First-principles data

When the (11-20) surface of AgCuAl2 in R3m (4.3 Å film) is calculated with PBE, the E_vac − EF is 4.21 eV.
When Ru2GaBi in P21, #4 is calculated with PBEsol, the closest atom–atom distance is 2.522 angstrom.